{"formula": "hydroxylated alpha-phase Al2O3 (0001) with 15.3 × 10¹⁴ bridging OH groups per cm²", "case": "Al atom (in AlHO; bonded to O, and to 3 O of the surface) of the adsorbed product of the step (O)2AlCl* + H2O → (O)2Al(OH)* + HCl (earlier: AlCl3 monomer binds at O-H and loses Cl as HCl, then the grafted group loses Cl as HCl to another O-H), at a coverage of 0.73/nm²", "xc": "PBEsol ΔSCF on r2SCAN+rVV10 geometries", "remark": "not checked against measurements; the product may have lower forms", "Al 2p3/2 binding energy shift relative to Al bonded to 3 Cl in gas-phase AlCl3 [eV]": -5.07}